Simulation summary

PW91 run on Sr2TiNbS6 [P4/mmm] finished: mean atomic volume = 22.5 Å³/atom